| Compound | Space group | Functional | Mean free path at which the normalized cumulative κ_ph reaches 0.5 at room temperature in r²SCAN+U BTE calculations [nm] | 4-phonon to total scattering rate ratio τ_4ph⁻¹/τ_tot⁻¹ for heat-carrying modes (phonon BTE, r2SCAN+U, 300 K) [%] |
|---|---|---|---|---|
| Cu2MgO3 | Pmmn | r²SCAN+U | 94.2 | 7.0 |